Computed values

[r2SCAN+rVV10] vacuum-separated HfO₂ (110) slab containing 6 cation planes and constructed from the tetragonal structure (space group P42/nmc), 3.6 × 3.6 × 5.2 Å cell setting, 2×1 lateral supercell, adsorbate-free, no symmetry breaking allowed (remark: not checked against measurements): parent-crystal ΔE vs. bulk monoclinic (P21/c) = 127.8 meV per cation
[r2SCAN meta-GGA] alpha-quartz SiO2 (P3221), Hg on Si's site, net spin 1 μB at charge -1 and 0 μB at charge -2, in a metastable form at charge -1 (remark: such values missed their lab check): FWHM at 0 K of the luminescence from electron capture by a centre of charge -1 = 0.53 eV, emission bandwidth at 0 K for hole capture by a center of charge -2 = 0.52 eV
[r2SCAN meta-GGA] molybdenum (Mo) (Im3̄m), freestanding 0.63 nm (100) film, slab of 4 atomic layers, ordered H adlayer (10.1 atoms/nm²) on the top surface, 300 K, transport along [001], projected onto atomic spheres: relative contribution of adsorbed hydrogen to the ballistic conductance = 0.5 %, ballistic conductance projected onto layer 1 from the top, normalized to the total = 26.8 %, ballistic conductance projected onto layer 2 from the top, normalized to the total = 17.8 %, ballistic conductance projected onto layer 3 from the top, normalized to the total = 14.4 %, ballistic conductance projected onto layer 4 from the top, normalized to the total = 40.5 %
[r2SCAN on r2SCAN+rVV10 geometries] a-Al₂O₃ with OH coverage of 7.2 nm⁻², intact adsorbed SiMeCl3, coverage 0.90 × 10¹⁴ cm⁻² (remark: one small patch, and a learned potential made the glass; the surface is metastable, as it has a lower form; at best metastable, as a reacted form is lower; a bond of the surface opens): E_vac(with adsorbate) − E_vac(without adsorbate) = 0.45 eV
[DD-PBE0] low-density amorphous InGaZnO₄ (mass density 4.75 g/cm³) containing an O_i defect, at a site where it rests at charge 0 as a peroxide ion, with O bonded to Ga at 1.94 Å, Zn at 2.21 Å, and O bonded to Ga at 2.05 Å, In at 2.21 Å, Fermi level at the conduction band minimum, against ½O2 (remark: a learned potential made the glass; not checked against measurements, and a related check on crystals missed; one site in one model; includes a lasting rearrangement of the glass): E_f (q = -2) = -3.07 eV
[DFT (PBEsol)] β-Si3N4(0001) with 6.0 NH2 and 6.0 NH per nm², band of the antisymmetric N-H stretch of NH2 bonded to Mo (mixed with the antisymmetric N-H stretch of NH2 bonded to Si; one mode per cell) at the reacting site after the step N-MoF5* + NH3 → N-MoF4(NH2)* + HF (earlier: MoF6 binds at N-H and loses F as HF; one surface proton had also moved), 1.5 nm² cell (remark: such values missed their lab check in r2SCAN+rVV10; the product may have lower forms): band position (harmonic approximation) = 3535 cm^-1
[RPBE//rev-vdW-DF2] the reaction AlBrCl2* → AlCl2* + Br* on Al-terminated γ-TiAl(110): forward activation barrier from the adsorbed reactant = 0.16 eV, transition-state level on the energy profile, with the gas-phase reactant as zero = -1.07 eV
[r2SCAN meta-GGA] Au segregated at the Σ5 (210)[001] symmetric tilt grain boundary in fcc Cu, substitutional at a Cu site 1.1 Å from the GB plane, one solute per 0.86 nm² (remark: this method missed its lab check): segregation energy from substitutional solution in bulk copper (negative when the solute is bound) = -0.10 eV